First-principles data

When a Si atom (bonded to 3 C and Cl) of intact adsorbed SiMe3Cl on bare InP(110) surface (coverage 0.68 per nm²) is calculated with r2SCAN ΔSCF on r2SCAN+rVV10 geometries (remark: its lab check passed, but had no case like this), the BE(Si 2p3/2) relative to E_vac of the surface prior to adsorption (single-line experimental calibration) is 106.64 eV.
We ran r2SCAN ΔSCF on r2SCAN+rVV10 geometries on a surface Si atom (bonded to 3 Si and 4 Ti, and to Al of the adsorbate; 0.5 Å below the adsorbate-free surface's top heavy atom) beside reacted AlMeCl2 (inserted into a surface bond) on bare C54-TiSi2(001) (coverage 0.64 per nm²) (remark: its lab check passed, but had no case like this; the thin slab distorts; the surface is metastable, as it has a lower form; other products may be lower) and found that its Si 2p3/2 core-level binding energy (CLBE, Fermi-level reference, aligned to one measured peak) is 99.04 eV, its Si 2p3/2 binding energy shift relative to the substrate peak is 0.07 eV, its Si 2p3/2 initial-state shift vs. the substrate line is -0.05 eV and its Si 2p3/2 final-state shift vs. the substrate line is 0.12 eV.
When a surface Si atom (bonded to 3 Ge, and to N of the adsorbate; 0.4 Å below the adsorbate-free surface's top heavy atom) beside intact adsorbed HfCp(NMe2)3 on clean p(2×2)-reconstructed Si0.5Ge0.5(100) surface with asymmetric dimers (coverage 0.82 per nm²) is calculated with r2SCAN ΔSCF on r2SCAN+rVV10 geometries (remark: its lab check passed, but had no case like this; one random arrangement of the alloy; partly dissociated, with a bond stretched by over 18%; at best metastable, as a reacted form is lower), the BE(Si 2p3/2) relative to E_vac of the surface prior to adsorption (single-line experimental calibration) is 104.60 eV, the Si 2p3/2 binding energy shift relative to the substrate peak is 0.39 eV, the Si 2p3/2 initial-state shift vs. the substrate line is 0.31 eV and the Si 2p3/2 final-state shift vs. the substrate line is 0.08 eV.
We ran HSE06 ΔSCF on r2SCAN+rVV10 geometries on a Si atom (bonded to 2 Cl, and to O of the surface) of intact adsorbed SiCl2 on amorphous HfO2 with 6.7 OH per nm² (coverage 0.84 per nm²) (remark: its lab check passed, but had no case like this; one small patch, and a learned potential made the glass; a bond of the surface opens) and found that its BE(Si 2p3/2) relative to E_vac of the surface prior to adsorption (single-line experimental calibration) is 105.40 eV.
When a surface Si atom (bonded to 3 Si, and to Cl of the adsorbate; 1.2 Å below the adsorbate-free surface's top heavy atom) beside reacted MoO2Cl2 (split into ClMoO2 (on Si) and Cl (on Si)) on bare silicon (111) in the adatom and rest-atom (2×2) reconstruction (coverage 0.65 per nm²) is calculated with HSE06 ΔSCF on r2SCAN+rVV10 geometries (remark: its lab check passed, but had no case like this; the real surface's full reconstruction is left out; other products may be lower; less sure, as electrons probably drifted into a level that the hole pulls down), the BE(Si 2p3/2) relative to E_vac of the surface prior to adsorption (single-line experimental calibration) is 104.92 eV and the Si 2p3/2 binding energy shift relative to the substrate peak is 0.81 eV.
When a surface Si atom (bonded to 3 N, and to Cl of the adsorbate; 0.3 Å below the adsorbate-free surface's top heavy atom; Si-N 1.61 to 1.75 Å, Si-adsorbate Cl 2.24 Å; one of 2 alike) beside intact adsorbed TaCl5 on bare β-Si3N4(0001) (coverage 0.67 per nm²) is calculated with HSE06 ΔSCF on r2SCAN+rVV10 geometries (remark: its lab check passed, but had no case like this; the surface is metastable, as it has a lower form; partly dissociated, with a bond stretched by over 18%), the BE(Si 2p3/2) relative to E_vac of the surface prior to adsorption (single-line experimental calibration) is 107.08 eV and the Si 2p3/2 binding energy shift relative to the substrate peak is 0.27 eV.
We ran PBEsol ΔSCF on r2SCAN+rVV10 geometries on a Si atom (in Cl3Si; bonded to 3 Cl, and to O of the surface) of reacted SiCl4 (split into Cl3Si (on O) and Cl (on Al)) on hydroxylated α-Al2O3(1-102), with 4.1 terminal OH and 4.1 bridging OH per nm² (coverage 0.82 per nm²) (remark: its lab check passed, but had no case like this; other products may be lower) and found that its BE(Si 2p3/2) relative to E_vac of the surface prior to adsorption (single-line experimental calibration) is 109.13 eV.
When a surface Si atom (bonded to O and 2 C, and to O of the adsorbate; 1.2 Å below the adsorbate-free surface's top heavy atom) beside reacted EtCOOH (turned into C4H9O2 (with CH3 from the slab, on Si)) on TMS-silylated amorphous SiO2 with 2.1 O-SiMe3 and 2.1 OH per nm² (coverage 0.69 per nm²) is calculated with PBEsol ΔSCF on r2SCAN+rVV10 geometries (remark: its lab check passed, but had no case like this; one small patch, and a learned potential made the glass; the surface is metastable, as it has a lower form; other products may be lower), the BE(Si 2p3/2) relative to E_vac of the surface prior to adsorption (single-line experimental calibration) is 106.09 eV and the Si 2p3/2 binding energy shift relative to the substrate peak is -2.04 eV.
We ran RPBE ΔSCF on r2SCAN+rVV10 geometries on a Si atom (bonded to O and 3 C) of intact adsorbed SiMe3(OH) on Ru(0001) slab with an ordered (2×2) overlayer of O adatoms in threefold hcp positions (¼ monolayer) (coverage 0.99 per nm²) (remark: its lab check passed, but had no case like this; the hole is probably overscreened in this small cell) and found that its Si 2p3/2 core-level binding energy (CLBE, Fermi-level reference, aligned to one measured peak) is 101.14 eV.
We ran HSE06 ΔSCF on r2SCAN+rVV10 geometries on a Si atom (in SiH3; bonded to 3 H, and to O of the surface) of reacted SiH4 (split into SiH3 (on O) and H (on Zn)) on bare wurtzite ZnO(10-10) (coverage 0.75 per nm²) (remark: its lab check passed, but had no case like this; other products may be lower) and found that its BE(Si 2p3/2) relative to E_vac of the surface prior to adsorption (single-line experimental calibration) is 106.79 eV.
When a Si atom (bonded to 2 H and 2 Cl, and to 2 O of the surface) of intact adsorbed SiH2Cl2 on hydroxylated monoclinic ZrO2(-111), with 4.5 bridging OH per nm² (coverage 0.75 per nm²) is calculated with PBEsol ΔSCF on r2SCAN+rVV10 geometries (remark: its lab check passed, but had no case like this; at best metastable, as a reacted form is lower; a bond of the surface opens), the BE(Si 2p3/2) relative to E_vac of the surface prior to adsorption (single-line experimental calibration) is 106.11 eV.
When a Si atom (in Cl3Si; bonded to 3 Cl, and to C of the surface) of reacted SiCl4 (split into Cl3Si (on C and Si) and Cl (on Si)) on unterminated 4H-SiC(11-20) surface (coverage 0.93 per nm²) is calculated with HSE06 ΔSCF on r2SCAN+rVV10 geometries (remark: its lab check passed, but had no case like this; other products may be lower; less sure, as electrons probably drifted into a level that the hole pulls down), the BE(Si 2p3/2) relative to E_vac of the surface prior to adsorption (single-line experimental calibration) is 108.76 eV and the Si 2p3/2 binding energy shift relative to the substrate peak is 3.19 eV.
When a Si atom (bonded to N and 3 C) of intact adsorbed trimethyl(pyrrolidino)silane on uncovered (111) face of copper (coverage 0.67 per nm²) is calculated with RPBE ΔSCF on r2SCAN+rVV10 geometries (remark: its lab check passed, but had no case like this), the Si 2p3/2 core-level binding energy (CLBE, Fermi-level reference, aligned to one measured peak) is 100.82 eV.
When a surface Si atom (bonded to 3 Co and 3 Si, and to O of the adsorbate; 0.1 Å below the adsorbate-free surface's top heavy atom; one of 3 alike) beside intact adsorbed Ti(OMe)4 on adsorbate-free (111) surface of CoSi2 with Si/Co/Si as its top three atomic layers (coverage 0.91 per nm²) is calculated with PBEsol ΔSCF on r2SCAN+rVV10 geometries (remark: its lab check passed, but had no case like this), the Si 2p3/2 core-level binding energy (CLBE, Fermi-level reference, aligned to one measured peak) is 99.86 eV and the Si 2p3/2 binding energy shift relative to the substrate peak is 0.28 eV.
When a Si atom (bonded to N and 3 C) of intact adsorbed SiMe3(NMe2) on bare In0.5Ga0.5As(110) surface (coverage 0.69 per nm²) is calculated with r2SCAN ΔSCF on r2SCAN+rVV10 geometries (remark: its lab check passed, but had no case like this; the alloy is an ordered stand-in), the BE(Si 2p3/2) relative to E_vac of the surface prior to adsorption (single-line experimental calibration) is 106.07 eV.
When a Si atom (bonded to 3 O and C) of intact adsorbed (3-aminopropyl)triethoxysilane on uncovered (110) face of molybdenum (coverage 0.65 per nm²) is calculated with PBEsol ΔSCF on r2SCAN+rVV10 geometries (remark: its lab check passed, but had no case like this), the Si 2p3/2 core-level binding energy (CLBE, Fermi-level reference, aligned to one measured peak) is 102.47 eV.